Calculated properties

Compound; Symmetry; Method; Bader volume averaged over Ge sites [Å^3]; Bader volume averaged over O sites [Å^3]
Ge3O4; Pbam; r2SCAN; 13.4; 12.6